compound; system; functional; remark; result
parallel bilayer of PtSe2 on ZrS2 in AbC CaB stacking; stacking sequence read from the bottom up, capital letters denote anions, lattice-matched by strain; r²SCAN+rVV10; not checked against measurements; "stacking energy relative to AbC AbC 84.09 meV per unit cell; interlayer spacing d (between the facing atomic planes) 3.673 Å; electrostatic potential of the top vacuum region relative to the bottom one 126.1 mV"
parallel bilayer of SnSe2 on ZrSe2 midway between AbC AbC and AbC BcA stacking; stacking sequence read from the bottom up, capital letters denote anions, lattice-matched by strain; r²SCAN+rVV10; not checked against measurements; "stacking energy relative to AbC AbC 22.99 meV per unit cell; interlayer spacing d (between the facing atomic planes) 3.243 Å; electrostatic potential of the top vacuum region relative to the bottom one -1.3 mV"
a parallel bilayer of SnS2 on HfS2 in AbC CaB stacking; sites lettered from the bottom, anions in capitals, strained to a common lattice; r²SCAN+rVV10; not checked against measurements; "stacking energy relative to AbC AbC 71.90 meV per unit cell; interlayer spacing d (between the facing atomic planes) 3.667 Å; electrostatic potential of the top vacuum region relative to the bottom one 76.5 mV"
parallel bilayer of SnSe2 with its upper layer shifted 5/6 of the cell's long diagonal from AbC CaB stacking; sites lettered from the bottom, anions in capitals, AbC AbC is at 1/3; r²SCAN+rVV10; not checked against measurements; "stacking energy relative to AbC AbC 59.32 meV per unit cell; interlayer spacing d (between the facing atomic planes) 3.598 Å"
a parallel bilayer of SnSe2 on HfSe2 with its upper layer shifted 5/6 of the cell's long diagonal from AbC CaB stacking; sites lettered from the bottom, anions in capitals, strained to a common lattice, AbC AbC is at 1/3; r²SCAN+rVV10; not checked against measurements; "stacking energy relative to AbC AbC 52.82 meV per unit cell; interlayer spacing d (between the facing atomic planes) 3.532 Å; electrostatic potential of the top vacuum region relative to the bottom one 29.9 mV"
parallel bilayer of PtS2 on HfS2 with its upper layer shifted 5/6 of the cell's long diagonal from AbC CaB stacking; sites lettered from the bottom, anions in capitals, strained to a common lattice, AbC AbC is at 1/3; r²SCAN+rVV10; not checked against measurements; "stacking energy relative to AbC AbC 58.88 meV per unit cell; interlayer spacing d (between the facing atomic planes) 3.384 Å; electrostatic potential of the top vacuum region relative to the bottom one 31.1 mV"
parallel-stacked PtSe2 (top)/HfS2 (bottom) bilayer in the AbC BcA configuration; stacking sequence read from the bottom up, capital letters denote anions, lattice-matched by strain; r²SCAN+rVV10; not checked against measurements; "stacking energy relative to AbC AbC 10.83 meV per unit cell; interlayer spacing d (between the facing atomic planes) 3.164 Å; electrostatic potential of the top vacuum region relative to the bottom one 13.1 mV; in-plane rigid-layer mode frequency 12.3 1/cm; layer-breathing mode (LBM) frequency for rigid layers 27.2 1/cm; sheet density of electrons donated by the lower layer to the upper layer -0.32 ×10¹² cm⁻²"